Computed values

[GGA-PBE] monoclinic CoNi3Si4 (P21/m, No. 11): near-Fermi-level density of states (DOS, window half-width ≈ 0.4 eV) = 0.295 states/eV per atom
[GGA-PBEsol] orthorhombic Cu2Ag4GaSn (Amm2, No. 38) (remark: doubtful: the cell and its end members may not have kept one structure): Cu6GaSn–Ag6GaSn mixing energy (P-6m2 endmembers as reference) = 54.59 meV atom⁻¹